DFT results

Crystal  Space group  System  Method  Remark  Result
elementary step CH* -> C* + H* on the Rh(211) surface  -  -  r2SCAN+rVV10//rev-vdW-DF2  not checked against measurements; the slab's lower magnetic state isn't used  reaction energy at infinite separation of the adsorbed species -0.24 eV
the gas-phase dissociative electron attachment e⁻ + SiOCl(OH) → SiO(OH)⁻ + Cl  -  -  PBE0-D3(BJ)//ωB97X-D3(BJ)  not checked against measurements  thermodynamic threshold (T = 0 K) 1.99 eV
Ca adatom on the Ca/Si-terminated (11-20) surface of R-3m CaSi2  -  most stable of the surface-atom displacements tried in the original surface cell  GGA-PBEsol  the same calculation in r2SCAN missed its lab check on pure metals' adatoms; its lowest form is Si vacancy plus Si adatom plus Ca adatom; a lower path may exist; may include the magnetism of the slab's underside; uses lower magnetic states in which it wasn't relaxed; this form of the face wouldn't be stable in equilibrium  hopping barrier across [1-10] measured from the deepest metastable state on the hop path 1.19 eV; transition-state energy relative to the unreconstructed defect for migration perpendicular to [1-10] 1.13 eV
alpha-aluminum oxide  -  Rh interstitial, net spin moment: 0 μB for charge +3, 1 μB for charge +2, metastable defect configuration for charge +3  HSE06  such barriers missed their lab check, and real ones can be far lower  Marcus barrier for electron capture in charge state +3 1.54 eV; classical activation energy for hole capture at charge +2, from the CC diagram 0.49 eV; Marcus-theory energy barrier to hole capture, initial charge +2 0.38 eV
tungsten  No. 223  one fluorine atom captured by a single vacancy, the lowest of the inequivalent W sites, F next to 3 W, including the vacancy's formation, F taken from F2 gas  RPBE on rescaled r2SCAN geometries  not checked against measurements  solution energy E_sol excluding zero-point energy 2.70 eV; solution energy with zero-point vibrational energy (ZPVE) evaluated at the r2SCAN level 2.74 eV
Si–Sb pair (neutral atoms, isolated)  -  lowest state found, head-on (180° c.m. scattering), c.m. energies  scalar-relativistic Hartree-Fock  not checked against measurements  turning-point distance for a collision energy of 1000 eV 0.555 Å
the reactant complex of the gas-phase insertion NbI5 + SiH2 → Nb(SiH2I)I4  -  singlet  r2SCAN-D4//ωB97X-D3(BJ)  not checked against measurements  relative enthalpy ΔH at 298 K (isolated reactants taken as zero) -139.5 kJ/mol
F-43m SiGe containing 7.3×10²⁰ cm⁻³ of Ga_Ge defects (3.12% of Ge sites)  -  chemically ordered alloy, periodic neutral impurities, r2SCAN lattice of the undoped host, spin-orbit coupling neglected  TASK on r2SCAN geometries  not checked against measurements  distance of EF below the VB edge (undoped host, equal number of holes, jellium countercharge) 0.329 eV
protolytic elimination of HCl from WCl6 + CH3OH to form W(CH3O)Cl5 in the gas phase  -  -  transition-state theory with Eckart tunneling on ωB97M-V//ωB97X-D3(BJ) (ωB97X-V for some structures)  this method missed its lab check on rates; part of the path wasn't followed, so the barrier may be higher  log10 per-collision reaction probability (HPL, 100 °C) -13.1; log10 per-collision reaction probability (HPL, 200 °C) -11.2; log10 per-collision reaction probability (HPL, 300 °C) -10.0; log10 per-collision reaction probability (HPL, 400 °C) -9.1
amorphous In-Ga-Zn-O (In:Ga:Zn = 3:1:2)  -  O atom (neighbours Ga at 1.91 Å (which has 4 O), In at 2.14 Å (5 O), In at 2.14 Å (5 O); 2.58 Å from the defect) at an O vacancy (charge +2; the missing O was bonded to 3 In; nearest metals In at 2.1 Å, In at 2.2 Å, In at 2.6 Å, In at 2.7 Å and Zn at 3.6 Å)  HSE06 ΔSCF on r2SCAN geometries  not checked against measurements; a learned potential made the glass; without the cell's charged background, about 0.2 eV higher per unit of positive charge  O 1s core-level binding energy shift relative to the O average in the defect-free film 0.74 eV
amorphous In-Ga-Zn oxide (In:Ga:Zn = 2:1:1)  -  In atom (neighbours O at 2.07, 2.11, 2.15 and 2.22 Å; nearest metal In at 3.12 Å; 2.15 Å from the defect) with the most spin in its sphere at an O vacancy (charge +1; the missing O was bonded to 2 In and 2 Zn; nearest metals In at 2.1 Å, Zn at 2.2 Å, In at 2.3 Å, Zn at 2.5 Å and Zn at 3.5 Å)  r²SCAN  not checked against measurements; a learned potential made the glass; it may ionize in a larger cell; this method's Ga and In couplings were 30 to 70% too small in two measured radicals; the isotropic part lacks core polarization; this form is never the stable one in HSE06  ¹¹⁵In hyperfine tensor average (Axx + Ayy + Azz)/3 1728 MHz; ¹¹⁵In hyperfine interaction along the principal axis of weakest coupling 1684 MHz; intermediate-magnitude principal value of the ¹¹⁵In hyperfine tensor 1689 MHz; principal ¹¹⁵In hyperfine coupling constant of greatest magnitude 1813 MHz
α-germanium  -  defect pair of a Ge vacancy and a F interstitial, at the measured lattice, charge -2, spin 1/2, about C1 symmetry, nucleus: Ge with 3 Ge at 2.47 to 2.54 Å and 1 F at 2.75 Å, 3.24 Å from the atom with the most spin  HSE06  probably depends on the cell's size; sensitive to the k-mesh; the isotropic part lacks core polarization  ⁷³Ge A-tensor principal component with the smallest absolute value -180 MHz; intermediate-magnitude principal value of the ⁷³Ge hyperfine tensor -183 MHz; principal component of A(⁷³Ge) with the largest absolute value -197 MHz
(101) face of α-cristobalite (SiO2) bearing 4.9 single silanols (≡Si–OH) per square nanometre  -  reaction O-SiH(NMe2)2* + NH2 → O-SiH(NMe2)(NMeCH2)* + NH3 (hydrogen abstraction by a radical; following O-H* + SiH(NMe2)3 → O-SiH(NMe2)2* + HNMe2; the grafted Si is bonded to one O of the surface), 1.63 nm² supercell  transition-state theory on HSE06-D3(BJ)//r2SCAN+rVV10 with a CCSD(T) cluster correction  not checked against measurements; depends by tenths of an eV on whether the radical is hydrogen-bonded; depends on whether the radical takes a hydrogen bond  log_10 r for barrier crossing from the gas phase (r in s⁻¹ per unoccupied site, p = 1 Torr, T = 100 °C) -0.8; log_10 r for barrier crossing from the gas phase (r in s⁻¹ per unoccupied site, p = 1 Torr, T = 200 °C) 0.1; log_10 r for barrier crossing from the gas phase (r in s⁻¹ per unoccupied site, p = 1 Torr, T = 300 °C) 0.6; log_10 r for barrier crossing from the gas phase (r in s⁻¹ per unoccupied site, p = 1 Torr, T = 400 °C) 1.0; log10(kf/s⁻¹) at 100 °C starting from the adsorbed pre-reaction complex 6.8; log10(kf/s⁻¹) at 200 °C starting from the adsorbed pre-reaction complex 8.0
Σ3 (11-1)/(-1-15)[1-10] asymmetric tilt grain boundary in fluorite NiSi2  -  -  r2SCAN + Landauer transport  this method missed its lab check on pure metals' clean boundaries  Sharvin-corrected specific resistance 3.09 fΩ m²; mean probability of electron backscattering into the (11-1) grain for incidence from that grain 64.5 %; mean probability of electron backscattering into the (-1-15) grain for incidence from that grain 61.3 %; area-normalised Landauer conductance, G/A 0.2033 ×10¹⁵ S/m²
SF6 on clean Ru(0001)  -  coverage 0.99 per nm², reacted: split into SF3 (on Ru) and 3 × F (on Ru), 3 S-F bonds opened  rev-vdW-DF2  the same calculation in r2SCAN+rVV10 missed its lab check; other products may be lower  E_ads for reactive adsorption from the gas phase (negative if exothermic) -4.01 eV
Sc-doped polar orthorhombic HfO2 (Pca2₁) with Sc on 6.25% of cation sites and charge-compensating vacancies on 1.56% of O sites  -  (111) epitaxial film, +2% biaxial strain, alloy modeled by one Hf30Sc2O63 SQS  r2SCAN+rVV10  -  mean BEC of Sc 3.90 e; mean BEC of Hf 5.17 e; mean BEC of O -2.59 e
one Mg atom on free-standing monolayer 1H-WSe2 with O in place of one Se of the upper face  -  -  RPBE on r2SCAN+rVV10 geometries  not checked against measurements  top-to-bottom penetration barrier (Eb) from the as-landed adsorbed state 4.54 eV; Eb(bottom→top) through the sheet, referenced to the landing site 4.17 eV
Li–Rh pair (neutral atoms, isolated)  -  lowest electronic state found, unrestricted calculation  scalar-relativistic r2SCAN  -  ⟨S²⟩ at 0.35 Å 0.00; ⟨S²⟩ at 0.4 Å 0.00; ⟨S²⟩ at 0.45 Å 0.00; ⟨S²⟩ at 0.5 Å 0.00; ⟨S²⟩ at 0.6 Å 0.00; ⟨S²⟩ at 0.7 Å 0.00
amorphous In-Ga-Zn-O (In:Ga:Zn = 10:1:1)  -  O atom (bonded to 3 In at 2.10 to 2.13 Å), defect-free, melt-quenched sample 4  LAK on r2SCAN geometries  such values missed their lab check; a learned potential made the glass  ¹⁷O quadrupolar coupling constant C_Q 3.10 MHz
monoclinic hafnia  -  C at the O position, O site, CN = 3 (Hf), d_avg = 2.08 Å, M = 0 μB (q = +4), 1 μB (q = +3), metastable at q = +3  HSE06  it has rearranged away from the named sites; the host also self-traps holes; such barriers missed their lab check, and real ones can be far lower  classical activation energy for hole capture at charge +3, from the CC diagram 0.35 eV; Marcus-theory energy barrier to hole capture, initial charge +3 0.49 eV
the gas-phase dissociation WPhF5⁻ → WPhF4⁻ + F  -  -  ωB97M-V//ωB97X-D3(BJ)  not checked against measurements  energy of dissociation at 0 K 5.06 eV
substitutional tellurium at the Hf site in the 180° polarization domain wall lying on (010) in Pca2_1 Hf0.5Zr0.5O2  -  with tetragonal displacements inverted across the wall and no slip of the polar layers, giving local Pbca order, alternating cation planes normal to c, charge state 0, defect occupying (0, 0, 0) in reduced coordinates of the nonpolar parent, 53 Å² of wall per defect, wall motion taking oxygen across the cation plane  r2SCAN on r2SCAN+rVV10 geometries  not checked against measurements  energy barrier for the domain wall to step through the defect in the easier direction 0.793 eV; harder-direction activation barrier for a domain-wall step across the defect 0.953 eV; ΔE_barrier for the DW to pass the defect, overall, easier direction 0.932 eV; overall energy barrier for the domain wall to pass the defect, harder direction 0.966 eV; energy barrier for moving the defect-free domain wall over the same wall area 0.774 eV
amorphous Al2O3 between W(110) electrodes  -  Al atom (bonded to 3 O at 1.76 to 2.05 Å and 2 W at 2.62 to 3.13 Å; 2.3 Å into the amorphous Al2O3 from the electrode's outer plane) in a stack  PBEsol ΔSCF on r2SCAN geometries  atoms' shifts narrowly missed their lab check; one small model of the interface; the stack has a lower, rebuilt form; the oxide's binding energies are probably too high  Al 2p binding energy relative to the Fermi level, calibrated to one measured line 73.99 eV
abstraction ZnCl2(g) + CH3(g) → ZnCl(g) + CH3Cl(g)  -  -  CCSD(T)//ωB97X-D3(BJ)  the same calculation in ωB97M-V missed its lab check on activation energies; its basis overbinds saddles with such heavy atoms, so the barrier is probably too low  enthalpy of the doublet transition state relative to the separated reactants at 298 K 106.0 kJ/mol
monoclinic (P21/c) ZrO2 with Gd on 3.12% of the cation sites and F on 1.56% of the anion sites  -  stress-free, one quasi-random Zr31GdO63F cell  HSE06 on r2SCAN+rVV10 geometries  not checked against measurements; 4f levels left out  computed Eg (counting any defect levels) 5.26 eV
the Σ57 (871)[-111] symmetric tilt grain boundary in fcc Cu  -  -  GGA-PBEsol  not checked against measurements; a lower structure may exist; the work of separation may be too high; may not be converged; may depend on the cell's size  work of separation per unit area 3.28 J/m2
Mg–Ar pair (neutral atoms, isolated)  -  Φ = V/VC, with VC the bare-nucleus Coulomb repulsion, lowest electronic state found  scalar-relativistic r2SCAN  not checked against measurements  V(r)/[Z₁Z₂e²/(4πε₀r)] at a separation of 2.6 Å 0.000433; V(r)/[Z₁Z₂e²/(4πε₀r)] at a separation of 2.8 Å 0.000303; V(r)/[Z₁Z₂e²/(4πε₀r)] at a separation of 3 Å 0.000208; V(r)/[Z₁Z₂e²/(4πε₀r)] at a separation of 3.25 Å 0.000122; V(r)/[Z₁Z₂e²/(4πε₀r)] at a separation of 3.5 Å 6.6e-05; V(r)/[Z₁Z₂e²/(4πε₀r)] at a separation of 3.75 Å 3.21e-05
amorphous In-Ga-Zn oxide (In:Ga:Zn = 2:1:2)  -  O atom (bonded to 3 Zn; 3.46 Å from the defect) at an O vacancy holding one H (charge +1; as H on metal; the missing O was bonded to 2 In and 2 Zn; nearest metals In at 2.1 Å, In at 2.3 Å, Zn at 2.5 Å, Zn at 3.1 Å and In at 3.7 Å)  HSE06 on r2SCAN geometries  such values missed their lab check; a learned potential made the glass  ¹⁷O quadrupolar coupling constant C_Q 4.45 MHz
InAs:C (F-43m, [C] = 1.1×10²¹ cm⁻³, 6.25% of the As sublattice)  -  neutral dopants in a periodic supercell, lattice constants fixed at the undoped r2SCAN+rVV10 values, without SOC  LAK on r2SCAN geometries  the same calculation in HSE06 missed its lab check  computed ΔEg on doping (host-like band edges) -0.189 eV
amorphous SiC:H dielectric whose H atomic fraction is 42% (represented by Si40C44H60)  -  reaction Si-Si + HF → Si-F + H-Si of one molecule with one Si-Si bond, single representative site, bond length 2.21 Å, nearest neighbors 1 H, 2 C and 1 Si for the attacked Si and 3 C and 1 Si for the leaving Si, whose other bonds lie at 88°, 100° and 115° to the breaking bond  PBE0-D3(BJ) on r2SCAN+rVV10 geometries  the glass is a bond-switching model  computed Γ-point band gap of the cell before the molecule is introduced 4.32 eV; computed reactant-state energy gap of the cell at the Gamma point (molecule alongside) 4.32 eV
reactant complex of the gas-phase ligand exchange MoH2Cp2 + Al(CH3)3 → MoH2(CH3)Cp + Al(CH3)2Cp  -  spin singlet  r2SCAN-D4//ωB97X-D3(BJ)  not checked against measurements  relative enthalpy ΔH at 298 K (isolated reactants taken as zero) -69.7 kJ/mol
hexagonal lanthana  -  Pd at the La position  HSE06  less sure for a partly filled d or f shell; r2SCAN misplaces the host's 4f levels; the host's gap may be too narrow  (+3/+2) level relative to the valence band maximum 0.80 eV; (+3/+2) level's depth below the conduction band minimum 4.47 eV; (+2/+1) level relative to the valence band maximum 1.24 eV; (+2/+1) level's depth below the conduction band minimum 4.04 eV; (+1/-1) level relative to the valence band maximum 1.28 eV; (+1/-1) level's depth below the conduction band minimum 4.00 eV